Calculated properties

interstitial fluorine at the interface of silicon grown on (001)-oriented Si$_{0.75}$Ge$_{0.25}$ (0.83×10¹⁴/cm²) was studied in DFT-r2SCAN (remark: the alloy is an ordered stand-in), where its segregation energy from bulk Si$_{0.75}$Ge$_{0.25}$ equals -0.03 eV and its segregation energy from bulk Si equals -0.02 eV.
O in place of N at the interface of Pt(311) on GaN(10-10) (0.67×10¹⁴ per cm²) was studied in DFT-r2SCAN (remark: the reference site may not be converged; an idealized interface; this method failed its lab check on Si and Ge), where its segregation energy from bulk GaN equals -0.99 eV.
SiO$_2$/Si(001) graded interface with N substituted for Si (1.69×10¹⁴/cm²) was studied in DFT-HSE06 (remark: another sort of site lies lower; a nearly equal site gives another shift; an idealized interface; this method failed its lab check), where its segregation energy from bulk Si equals -1.17 eV and its upward shift of the SiO$_2$ band edges relative to silicon caused by the dopant equals -0.13 eV.
the Si$_{0.5}$Ge$_{0.5}$/Si(111) heterostructure with an interfacial Ge or Si atom replaced by Bi (1.95×10¹⁴/cm²) was studied in DFT-r2SCAN (remark: the alloy is an ordered stand-in), where its segregation energy from bulk Si equals 0.00 eV, its segregation energy from bulk Si$_{0.5}$Ge$_{0.5}$ equals -0.06 eV and its E(impurity in Si$_{0.5}$Ge$_{0.5}$) − E(impurity in Si) equals 0.06 eV.
Within DFT-r2SCAN, cobalt impurity on the Ti site at the C49 TiSi$_2$(010)/Si(001) interface (0.84×10¹⁴/cm²) (remark: another sort of site lies lower; the contact is strongly strained; an idealized interface; this method failed its lab check) is found to have a segregation energy E$_{seg}$ referenced to C49-TiSi$_2$ bulk (negative = favors interface) of -1.51 eV.
the Si$_{0.75}$Ge$_{0.25}$/Si(110) heterostructure with an interfacial Ge or Si atom replaced by Zn (1.19×10¹⁴/cm²) was studied in DFT-HSE06 (remark: the alloy is an ordered stand-in), where its segregation energy from bulk Si equals -0.27 eV, its segregation energy from bulk Si$_{0.75}$Ge$_{0.25}$ equals 0.04 eV and its E(impurity in Si$_{0.75}$Ge$_{0.25}$) − E(impurity in Si) equals -0.31 eV.
Er$_3$Si$_5$(0001)/Si(111) contact with C dopant atoms on interfacial Si sites (1.3×10¹⁴/cm²) was studied in DFT-HSE06 (remark: another sort of site lies lower; an idealized interface; the same calculation in r2SCAN failed its lab check), where its segregation energy from bulk Si equals -0.07 eV, its segregation energy from bulk Er$_3$Si$_5$ equals -0.79 eV and its E(impurity in Er$_3$Si$_5$) − E(impurity in Si) equals 0.72 eV.
Within DFT-HSE06, P in place of Si at the interface of SiO2 on Si(111), graded model (1.95×10¹⁴ per cm²) (remark: a nearly equal site gives another shift; an idealized interface; this method failed its lab check) is found to have a segregation energy from bulk Si of -0.09 eV.